First-principles data

At the rev-vdW-DF2//r²SCAN+rVV10 level, the etch step (*Ge)GeH2F + H2O(g) → *GeH + GeH2F(OH)(g) (H2O breaking the last Ge-Ge back bond) on hydrogen-terminated germanium (111) with one Ge-H bond per top-layer atom (cell area 1.25 nm²) (remark: r2SCAN+rVV10 missed its lab check on barriers) shows an E_act (adsorbed reactants → TS) of 1.48 eV, a TS energy relative to isolated reactants of 1.16 eV, a reverse barrier from the adsorbed products of 1.02 eV and a largest forward energy span between any two states of the reaction profile, including desorption of 1.48 eV.
According to HSE06-D3(BJ)//r²SCAN+rVV10 with a ωB97M-V cluster correction, the reaction O-WCl4* + ZnEt2 → O-WEtCl3* + ZnEtCl (ligand swap with a co-reactant; following O-H* + WCl5 → O-WCl4* + HCl; the grafted W is bonded to one O and one OH of the surface) on α-cristobalite SiO2(101) with 4.9 single silanols per nm² (1.63 nm² cell) (remark: not checked against measurements) has a barrier height referenced to the adsorbed state of 0.30 eV, an ETS relative to separated reactants of -0.51 eV, a reverse barrier from the adsorbed products of 1.14 eV and a maximum uphill energy along the full pathway through desorption, from any state to any later one of 0.84 eV.